Simulation summary

Ba2HfZrAs4 (space group P4mm) by PBEsol => near-Fermi-level density of states (DOS, window half-width ≈ 0.2 eV) 0.068 states/eV per atom
rhombohedral CoRh (space group R-3m), +3% biaxial strain in the (0001) plane by WC => near-Fermi-level density of states (DOS, window half-width ≈ 0.2 eV) 1.576 states/eV per atom, average Fermi velocity 3.313 10⁵ m/s, spin polarisation near the Fermi level -32.06 %, largest atomic spin magnetic moment 1.915 Bohr magnetons
hexagonal TiAl (titanium aluminide) (space group P-6m2), -1.6% biaxial strain in the (11-20) plane by PBEsol => near-Fermi-level density of states (DOS, window half-width ≈ 0.2 eV) 1.268 states/eV per atom, average Fermi velocity 2.934 10⁵ m/s, energy difference ΔE with respect to the unstrained lattice 2.162 meV/atom, average in-plane stress (σxx + σyy)/2 (tensile > 0) -1.508 GPa
tetragonal AsIn2N (space group P-4m2) by PBEsol => near-Fermi-level density of states (DOS, window half-width ≈ 0.2 eV) 0.160 states/eV per atom, average Fermi velocity 2.940 10⁵ m/s, GH 26.14 GPa, VRH-averaged elastic modulus E 70.96 GPa, elastic stiffness coefficient c11 117.2 GPa, elastic stiffness coefficient c12 64.48 GPa
tetragonal IrKLaO4 (space group I4mm), +0.75% biaxial strain in the (110) plane by PBEsol => near-Fermi-level density of states (DOS, window half-width ≈ 0.2 eV) 0.526 states/eV per atom, energy difference ΔE with respect to the unstrained lattice 1.075 meV/atom, average in-plane stress (σxx + σyy)/2 (tensile > 0) 1.796 GPa
monoclinic Co2GaLiO4 (space group C2/m) by PBEsol (remark: doubtful) => near-Fermi-level density of states (DOS, window half-width ≈ 0.2 eV) 0.088 states/eV per atom
Ta2WRu (space group P4/mmm), +3% uniaxial strain along [110] by r²SCAN => near-Fermi-level density of states (DOS, window half-width ≈ 0.2 eV) 0.361 states/eV per atom, energy difference ΔE with respect to the unstrained lattice 12.35 meV/atom, stress along the uniaxial loading direction (positive for tension) 8.053 GPa
trigonal B2InN2Sb (space group P3m1) by LDA => near-Fermi-level density of states (DOS, window half-width ≈ 0.2 eV) 0.127 states/eV per atom